Calculated properties

Within HSE06 on r2SCAN geometries, Zn2SnO4 (P4122) doped with 1.5×10^21 cm^-3 Ti on Zn sites (6.25% substitution) (dopants: neutral and periodic, site neighbors: 6 O, lattice: undoped r2SCAN, site symmetry: 2, SOC: off) (remark: not checked against measurements) is found to have a mean energy of the minority-spin Ti d level in the conduction band (above the valence band edge) of 6.26 eV, a bottom of the minority-spin Ti d level in the conduction band (above the valence band edge) of 6.15 eV, a top of the minority-spin Ti d level in the conduction band (above the valence band edge) of 6.45 eV, a filling of the minority-spin Ti d level in the conduction band of 0.0 % and a share on Ti of the minority-spin Ti d level in the conduction band of 71 %.